Calculated properties

Gd2FeAl3 (R-3m)
functional: DFT (r2SCAN)
magnetization M: 2.1 μB/atom

SrMnSi2O6 (Imm2)
functional: r2SCAN+U
magnetization M: 0.0 μB/atom

Mg2NiH4 (I-42m)
functional: DFT (r2SCAN)
magnetization M: 0.0 μB/atom

Co(VO)2(PO4)2·4H2O (I4/m)
functional: r2SCAN+U
remark: the magnetic order is undecided
magnetization M: 0.0 μB/atom

TaOs3 (Pm-3m)
functional: DFT (r2SCAN)
magnetization M: 0.0 μB/atom

UHfTa2C4 (P63/mmc)
functional: DFT (r2SCAN)
magnetization M: 0.0 μB/atom

CsTl2Cl6 (Fd-3m)
functional: HSEsol
magnetization M: 0.0 μB/atom

TcH (P63/mmc)
functional: DFT (r2SCAN)
magnetization M: 0.0 μB/atom

ordered CoTe0.5Se0.5 (P-6m2)
functional: r2SCAN+rVV10
remark: the magnetic order is undecided
magnetization M: 0.0 μB/atom

CaCdS2 (P3m1)
functional: HSEsol
magnetization M: 0.0 μB/atom

hexagonal InGaO3 (P63/mmc)
functional: hybrid DFT (HSE06)
magnetization M: 0.0 μB/atom

NiFeS (Cmcm)
functional: r2SCAN+rVV10
magnetization M: 0.0 μB/atom